DFT results

According to rev-vdW-DF2, Sn substituting for Tl in KTlSe3 (space group Cmc21) (1 in 8) has a theoretical max. energy gap near E_F of 0.206 eV and a theoretical gap between the highest occupied and lowest unoccupied levels of 0.000 eV.
At the HSE06 level, a sheet of CoPtSe4 shows a density of states N(E) averaged over approximately E_F ± 0.4 eV of 0.333 states/eV per atom.
According to HSE06, a two-dimensional (2D) nanosheet of ordered W0.5Mo0.5S1.5Se0.5 (remark: doubtful) has an E_vac − E_CBM of 4.1 eV.
At the r2SCAN+rVV10 level, BiMnCuSe3(001) (space group P21/m, no. 11) (16.5 Å film) (remark: not the ground state) shows a theoretical E_g of 0.3 eV.
According to PBEsol, In2Hf5(100) (space group C2/m, no. 12) (18.9 Å film) has a WF of 3.8 eV.
At the PBEsol+DMFT level, a Mn substitutional on Mg in La2MgN2 (space group I4/mmm, no. 139) (1 in 5) shows a max. long-lived d moment (PM state) of 4.159 μB and a maximum equal-time d-shell moment of 4.261 μB.
According to HSE06, Bi2CuU(100) (space group P4/nmm, no. 129) (6.8 Å film) (remark: not the ground state) has a WF of 4.0 eV.
At the r2SCAN level, a K substitutional on La in GaZn3La2Ge4 (space group C222, no. 21) (1 in 6) shows a substitutional energy of 1.4 eV.